Ga2 Ni1 Se4 in P-3m1, at 600 kelvin by r²SCAN+rVV10 -> median vg of heat-carrying phonons along the direction of lowest κ 1.3 km s⁻¹, median τ of heat-carrying phonons along the direction of lowest κ 75 ps
Ag1 O6 V2 in P-1, at 600 kelvin by DFT-r2SCAN -> median group speed of heat-carrying modes in the direction of best heat conduction 2.4 km s⁻¹, τ_median of heat carriers along the axis of largest κ 1.0 ps
Ba1 Mg2 O8 P2 in R-3, at 600 kelvin by DFT-r2SCAN -> median vg of heat-carrying phonons along the direction of lowest κ 2.2 km s⁻¹, median τ of heat-carrying phonons along the direction of lowest κ 5.0 ps
Nb2Se in C2/m, at 600 K by DFT-r2SCAN -> median vg of heat-carrying phonons along the direction of lowest κ 1.7 km s⁻¹, median τ of heat-carrying phonons along the direction of lowest κ 7.3 ps
ScOI in C2/m, at 300 K by r²SCAN+rVV10 -> median vg of heat-carrying phonons along the direction of lowest κ 1.8 km s⁻¹, median τ of heat-carrying phonons along the direction of lowest κ 42 ps
Cu3 Ge4 Na2 O12 in P-1, at 600 kelvin by DFT-r2SCAN -> median vg of heat-carrying phonons along the direction of lowest κ 1.1 km s⁻¹, median τ of heat-carrying phonons along the direction of lowest κ 2.4 ps
Li2 Nb2 S3 Se1 in P3m1, at 600 kelvin by DFT-r2SCAN -> median group speed of heat-carrying modes in the direction of best heat conduction 2.5 km s⁻¹, τ_median of heat carriers along the axis of largest κ 4.4 ps
SrGa2Te2Se2 in Cccm, at 300 K by r²SCAN+rVV10 -> median vg of heat-carrying phonons along the direction of lowest κ 1.3 km s⁻¹, median τ of heat-carrying phonons along the direction of lowest κ 11 ps
Ge1 Sn1 Te3 in P-31m, at 300 kelvin by r²SCAN+rVV10 -> median group speed of heat-carrying modes in the direction of best heat conduction 1.1 km s⁻¹, τ_median of heat carriers along the axis of largest κ 16 ps
Ag3 Mg2 O6 Pt1 in C2/m, at 600 kelvin by DFT-r2SCAN -> median group speed of heat-carrying modes in the direction of best heat conduction 3.3 km s⁻¹, τ_median of heat carriers along the axis of largest κ 22 ps
Ge1 P1 S1 in Pnna, at 600 kelvin by r²SCAN+rVV10 -> median group speed of heat-carrying modes in the direction of best heat conduction 2.5 km s⁻¹, τ_median of heat carriers along the axis of largest κ 10 ps
Bi2 Br1 O4 Y1 in P4/mmm, at 600 kelvin by DFT-r2SCAN -> median group speed of heat-carrying modes in the direction of best heat conduction 2.0 km s⁻¹, τ_median of heat carriers along the axis of largest κ 6.4 ps
Cr1 K1 O7 V2 in P2/c, at 300 kelvin by r²SCAN+U -> median group speed of heat-carrying modes in the direction of best heat conduction 2.7 km s⁻¹, τ_median of heat carriers along the axis of largest κ 5.4 ps
Cr1 Cu2 S4 in P-42m, at 300 kelvin by r²SCAN+rVV10 -> median vg of heat-carrying phonons along the direction of lowest κ 1.5 km s⁻¹, median τ of heat-carrying phonons along the direction of lowest κ 28 ps
CsH3P2O6 in P-1, at 300 K by DFT-r2SCAN -> median vg of heat-carrying phonons along the direction of lowest κ 0.95 km s⁻¹, median τ of heat-carrying phonons along the direction of lowest κ 2.9 ps
Pr2TiO5 in Pnma, at 600 K by DFT-r2SCAN -> median vg of heat-carrying phonons along the direction of lowest κ 2.4 km s⁻¹, median τ of heat-carrying phonons along the direction of lowest κ 8.8 ps